Calculated properties

According to DFT (r2SCAN), Zr2TiRu5B2 in P4/mbm has a field gradient Vzz (Zr) of 6.25 ×10²¹ V/m², a field gradient's asymmetry (Zr) of 0.43, a quadrupole coupling size (Zr) of 26.6 MHz, a highest NQR line (Zr) of 7.72 MHz, a field gradient Vzz (Ti) of -0.75 ×10²¹ V/m² and a field gradient's asymmetry (Ti) of 0.00. According to r2SCAN shifted to the HSE06 gap, RbK(BH4)2 in R-3m has a refractive index at 589 nm (across c) of 1.53 and a refractive index at 589 nm (along c) of 1.52. According to DFT (r2SCAN), NiRh5Ga4 in P4/mmm has a states at the Fermi level per eV per atom of its element (Ni 3d) of 1.05, a states at the Fermi level per eV per atom of its element (Rh 4d) of 0.41, a states at the Fermi level per eV per atom of its element (Ga 4s) of 0.034 and a states at the Fermi level per eV per atom of its element (Ga 4p) of 0.090. According to r2SCAN+U shifted to the HSE06 gap, Eu2Co3O8 in C2/m has a calculated onset above band gap of 0.01 eV, an onset of direct absorption at 10 per μm of 2.23 eV, a direct absorption at 589 nm of 0.00 per μm and an efficiency of an ideal solar cell 0.5 μm thick by direct absorption of 17.8 %. According to DFT (r2SCAN), LaMgFeAl2 in P4/mmm (remark: metallic, and in good metals electrons carry most of the heat) has a bulk over shear modulus of 1.32, a longitudinal sound speed of 5.41 km/s, a transverse sound speed of 3.32 km/s, a mean sound speed of 3.67 km/s, a Debye temperature of 396 K and a minimum lattice thermal conductivity of 0.88 W/(m K). At the r2SCAN+rVV10 shifted to the HSE06 gap level, C14H13N3O2 in P-1 shows a refractive index at 589 nm (at 38° from a) of 1.65, a refractive index at 589 nm (at 38° from b) of 1.80 and a refractive index at 589 nm (at 29° from c) of 1.88. According to r2SCAN shifted to the HSE06 gap, NaBa3Nd3Si6O20 in Ama2 has a refractive index at 589 nm (along a) of 1.69, a refractive index at 589 nm (along b) of 1.70 and a refractive index at 589 nm (along c) of 1.70. At the DFT (r2SCAN) level, HfCr2Al5 in I4/mmm shows a sizes of spin moments (with spin-orbit coupling, Cr) of 3.02 μB. At the DFT (r2SCAN) level, Y8NiAg2 in Cm shows a plasma frequency of 1.74 eV, a rms Fermi velocity of 1.93 ×10⁵ m/s, a resistivity times mean free path of 34.2 ×10⁻¹⁶ Ω m², a lowest plasma frequency of 1.38 eV, a highest plasma frequency of 2.14 eV and a resistivity times mean free path along best axis of 24.7 ×10⁻¹⁶ Ω m². According to DFT (r2SCAN), Y6CS5 in C2/m has a states at the Fermi level of 0.34 per eV per atom. At the r2SCAN+rVV10 level, La4BCl4 in C2/m shows a plasma frequency of 2.23 eV, a rms Fermi velocity of 3.48 ×10⁵ m/s, a resistivity times mean free path of 35.6 ×10⁻¹⁶ Ω m², a lowest plasma frequency of 1.45 eV, a highest plasma frequency of 3.11 eV and a resistivity times mean free path along best axis of 18.5 ×10⁻¹⁶ Ω m². At the r2SCAN+U+rVV10 level, CsMnInCl6 in P312 shows a site moments (Mn) of 4.50 μB. According to r2SCAN+rVV10, Sr2SeS in R3m has a distance to the next valence band of 0.00 eV. According to DFT (r2SCAN), SrMg11Ni in C2/m has a calculated band gap of 0.0 eV. At the DFT (r2SCAN) level, Y3Sc in P6_3/mmc shows a states at the Fermi level of 0.86 per eV per atom. At the DFT (r2SCAN) level, Sc2AgAu4Al in R-3m shows a unscreened plasma energy of free electrons of 5.24 eV, a least unscreened plasma energy over polarisations of 5.10 eV, a lowest plasmon of 11.48 eV, a plasmonic quality −ε1/ε2 at 633 nm of 1.3, a sunlight absorbed by an opaque piece of 31 % and a daylight through a 10 nm film of 47 %. At the DFT (r2SCAN) level, KPdBrF2 in Cmcm shows a quadrupole coupling size (Br) of 290 MHz, a highest NQR line (Br) of 145 MHz, a field gradient Vzz (F) of 15.4 ×10²¹ V/m² and a field gradient's asymmetry (F) of 0.00. According to r2SCAN+U, Fe2(SeO4)3 (iron(III) selenate) in P2_1/c has a volume of 14 Å³/atom. According to r2SCAN+rVV10, ZnIn2S4 (zinc indium sulfide) in P2/m has a mean Bader basin volume (Zn) of 13.4 Å³, a mean Bader basin volume (In) of 16.7 Å³ and a mean Bader basin volume (S) of 28.3 Å³. According to r2SCAN+rVV10, K3Sr3AlP4 in P6_3mc has a nearest neighbours (Al–P) of 2.40 Å, a nearest neighbours (Sr–P) of 3.10 Å and a nearest neighbours (K–P) of 3.13 Å. According to r2SCAN+rVV10, RbAgThSe3 in Cmcm has a distance to the next valence band of 0.08 eV. At the hybrid DFT (HSE06) level, BaCuCrSe3 in P2_1/m shows a calculated band gap of 1.1 eV. According to DFT (r2SCAN), Pt3In in P6_3/mmc has a mean Bader charge (Pt) of -0.38 e and a mean Bader charge (In) of 1.13 e. According to DFT (r2SCAN), LaCu2Au10 in Fmmm has a unscreened plasma energy of free electrons of 4.55 eV, a least unscreened plasma energy over polarisations of 4.03 eV, a plasmonic quality −ε1/ε2 at 633 nm of 0.71, a sunlight absorbed by an opaque piece of 32 %, a daylight through a 10 nm film of 33 % and a width of hyperbolic range of 0.00 eV. According to DFT (r2SCAN), Co9Si4B2 in I-42m has a shear modulus of 121 GPa, a Young's modulus of 310 GPa, a Poisson ratio of 0.28, a density of 7.39 g/cm³, a hydrostatic bulk modulus of 238 GPa and a universal anisotropy index of 0.01. At the DFT (r2SCAN) level, Na4Er3InO8 in R-3m shows an energy above hull of 23 meV/atom and a density of 6.61 g/cm³. According to DFT (r2SCAN), Y4In in I4/m has a volume of 30 Å³/atom. According to DFT (r2SCAN), MgZn2-type ZrTc2 has a unscreened plasma energy of free electrons of 3.89 eV, a least unscreened plasma energy over polarisations of 3.77 eV, a lowest plasmon of 10.49 eV, a plasmonic quality −ε1/ε2 at 633 nm of 0.26, a sunlight absorbed by an opaque piece of 34 % and a daylight through a 10 nm film of 14 %. According to DFT (r2SCAN), La3IrPd in P-1 has a states at the Fermi level per eV per atom of its element (La 5d) of 1.02, a states at the Fermi level per eV per atom of its element (La 4f) of 0.085, a states at the Fermi level per eV per atom of its element (Ir 5d) of 0.20 and a states at the Fermi level per eV per atom of its element (Pd 4d) of 0.12. According to r2SCAN shifted to the HSE06 gap, Ba2Te3O10 in C2/m has a refractive index at long wavelengths of 2.08, an electronic permittivity of 4.32, a refractive index at 589 nm of 2.16, a birefringence at long wavelengths of 0.020, a birefringence at 589 nm of 0.028 and an onset of direct absorption at 1 per μm of 2.68 eV. According to hybrid DFT (HSE06), Cu2ZnSiSeS3 in Cm has a calculated least direct gap of 2.28 eV and a calculated band gap with spin-orbit coupling of 2.28 eV. According to r2SCAN+U, CoFe5(PO4)6 in R3 has a mean Bader basin volume (Co) of 7.7 Å³, a mean Bader basin volume (Fe) of 7.9 Å³, a mean Bader basin volume (P) of 2.8 Å³ and a mean Bader basin volume (O) of 14.9 Å³.